DFT results

Task: estimate the rMS-RPBEl result for ordered BaS0.5Te0.5 (space group R-3m, #166).
Answer: volume 39.3 Å³/atom

Task: estimate the DFT-HSE06 result for Ta5Pd (space group Cmmm, #65).
Answer: lowest zone-center optical phonon frequency (negative if imaginary) 91.74 cm^-1